When a neutral Mn antisite on the Si site in Mn₂WSi (P4/mmm) (32-atom cell) is calculated with r2SCAN, the average nearest-neighbor outward relaxation at the defect site is 0.007 Å and the max. displacement of host atoms is 0.026 Å.
We ran TPSS on a Ge-for-Al substitution in AlInAsSb (R3m) (1 in 7) and found that its calculated electronic gap between occupied and empty levels is 0.000 eV.
When a neutral interstitial N atom in Al₂Np (Fd3̄m) (24-atom cell) is calculated with PBEsol, the max. displacement of host atoms is 0.484 Å.
We ran PBEsol on a (100) film of YbCuSb2 (about 13 Å thick, with Y for the outermost Yb) (remark: doubtful) and found that its electronic density of states near the Fermi level (within about 0.2 eV) is 0.784 states/eV per atom.
We ran BLYP on a (112̄0)-oriented Nb₂CSb surface (R3̄m) (6.5 Å film) (remark: doubtful: it includes the strain energy of another functional's geometry) and found that its surface energy per unit area is 1.3 J/m^2.
When Pb substituting for Fe in L12 Fe3Pt (Pm-3m) (1 in 24) is calculated with r2SCAN, the mean dopant–neighbour distance over the 12 closest atoms is 2.809 Å and the lattice volume change on a per-atom basis is 2.961 %.
When a Cs-for-Ba substitution in Pt₃IrBa₂Ge₄ (P4̄m2) (1 in 8) is calculated with HSE06, the substitution energy E_sub is 2.9 eV.
When a neutral Ru vacancy in TiRuZn (I4mm) (27-atom cell, from the pure elements) is calculated with r2SCAN, the ΔE_f is 2.3 eV.
We ran r2SCAN on Au₆CsFrSe₄ (C2/m) and found that its speed of sound (shear waves, polycrystal) is 0.804 km s⁻¹ and its Debye temperature from elastic constants is 84.57 K.
When Al₅NiTaTi (P4/mmm) is calculated with r2SCAN, the electronic density of states near the Fermi level (within about 0.4 eV) is 0.623 states/eV per atom, the degree of spin polarisation around E_F is 6.41 % and the largest local spin magnetic moment μ_spin is 0.595 μ_B.
We ran PBEsol on W₂TaTi (P3̄m1) and found that its electronic density of states near the Fermi level (within about 0.4 eV) is 1.014 states/eV per atom.
We ran HSE03 on a (111)-oriented Cd₃Zr surface (Pm3̄m) (15.0 Å film) and found that its electronic density of states near the Fermi level (within about 0.2 eV) is 0.660 states/eV per atom.
We ran r2SCAN+SOC on a neutral Pt interstitial in PtRhSr₆ (P3̄1c) (32-atom cell) and found that its electronic density of states near the Fermi level (within about 0.4 eV) is 0.565 states/eV per atom.
We ran PBEsol on an In-for-Hg substitution in HgCu₂SiSeTe₃ (Cm) (1 in 4) and found that its substitution energy E_sub is 0.2 eV.
When a (110) film of Al₅Cu (about 9 Å thick ({111} on the underlying cubic axes)) is calculated with HSEsol, the E_vac − E_F is 3.9 eV.
We ran M05-2X on a neutral O-site vacancy in NiK₃O₂ (P4₁2₁2) (24-atom cell) and found that its calculated maximum gap around the Fermi energy is 3.586 eV, its calculated electronic gap between occupied and empty levels is 3.586 eV, its M_tot per cell is 4 μ_B and its largest local spin magnetic moment μ_spin is 1.044 μ_B.
We ran r2SCAN+rVV10 on a (100)-oriented NiIrSr₂O₆ surface (I4/m) (8.2 Å film) (remark: doubtful: it includes the strain energy of another functional's geometry) and found that its surface energy per unit area is 1.7 J/m^2.
When the (010) surface of CsLiCdO2 (P-1) (22.5 Å film) is calculated with r2SCAN+D4 (remark: doubtful: it includes the strain energy of another functional's geometry), the surface energy per unit area is 0.7 J/m^2.
When a (110)-oriented In₄PAs₃ surface (Pmn2₁) (8.3 Å film) is calculated with MS1 (remark: doubtful: it includes the strain energy of another functional's geometry), the surface energy per unit area is 0.7 J/m^2.
We ran HISS+SOC on a (100)-oriented Hg₂SeTe surface (P4̄m2) (15.7 Å film) and found that its calculated E_g^dir is 0.710 eV.
We ran LDA on ZrBe₂ (P6/mmm) (remark: doubtful: it includes the strain energy of another functional's geometry) and found that its formation energy is -0.1 eV atom⁻¹.
When Bi₄SO₃Te₂ (C222) is calculated with r2SCAN, the formation energy is -0.7 eV atom⁻¹.
When Zn₂SrO₃ (Immm) is calculated with r2SCAN, the unit cell dimension a is 3.322 Å, the unit cell dimension b is 4.261 Å and the unit cell dimension c is 10.43 Å.
We ran HSE06 on a (100)-oriented La₄BBrCl₄ surface (C2/m) (8.6 Å film) (remark: doubtful: it includes the strain energy of another functional's geometry) and found that its surface energy per unit area is 0.1 J/m^2.
We ran MACE-MPA-0 (machine-learned potential) on LiCsSeO₄ (F4̄3m) and found that its bulk elastic modulus is 27 GPa.
When the (010) surface of Cs2Cu2SSe (Amm2) (10.7 Å film) is calculated with PBEsol, the valence band maximum below the vacuum level is 2.3 eV.
When Cd₂MgSTeSe (C2/c) is calculated with r2SCAN, the density is 5.783 g/cm³, the average nearest-neighbour interatomic distance is 2.715 Å, the unit cell dimension a is 6.945 Å, the unit cell dimension b is 12.26 Å, the unit cell dimension c is 6.975 Å and the cell angle beta (conventional cell) is 109.3 degrees.
We ran TM on HfMgO₃ (R3̄) (remark: doubtful) and found that its orientationally averaged effective hole mass (harmonic average) is 2.096 m_0.
We ran r2SCAN on an As-for-N substitution (site 1 of 4) in Ga₃In₄N₇ (I4̄m2) (7.14% As) and found that its unit cell dimension a is 3.431 Å, its unit cell dimension c is 34.18 Å, its mean dopant–neighbour distance over the 4 closest atoms is 2.386 Å and its lattice volume change on a per-atom basis is 5.115 %.
When a neutral Si interstitial in SiP (P3̄m1) (36-atom cell, P-rich) is calculated with HSE06+D3(BJ) (remark: doubtful: it includes the strain energy of another functional's geometry), the ΔE_f is 3.2 eV.
When a (100)-oriented Mg₂B surface (C2/m) (10.8 Å film) is calculated with HSE12s, the electronic density of states near the Fermi level (within about 0.2 eV) is 0.252 states/eV per atom.
When a (010)-oriented Ag₂GeSSe₂ surface (Cmc2₁) (7.1 Å film) is calculated with HSE06, the calculated E_g^dir is 2.079 eV.